DFT results

[r2SCAN+rVV10] TlGeH (space group P-3m1): width of the hyperbolic range of photon energy = 0.48 eV, chroma C* = 5, lightness L* = 64, redness a* = 4, yellowness b* = 3, least plasma energy over polarisations = 1.62 eV
[PBEsol, for the best-conducting or the mean polarisation] half-Heusler ScPtSn, wavelength: 633, thickness: 10 (remark: above a zero of ε1 at 1.32 eV that is too damped to count): energy of the lowest plasmon for the best-conducting or the mean polarisation = 13.16 eV
[GGA-PBE] rhombohedral CuPtTe₃ (space group R3m, No. 160): density = 8.29 g/cm³, energy above competing phases = 25 meV/atom, cohesive energy = 3.50 eV/atom, states at Fermi level = 0.38 per eV per atom
[r²SCAN] tetragonal Hf₃Nb₄Pt (space group P4/mmm, No. 123): computed band gap = 0.00 eV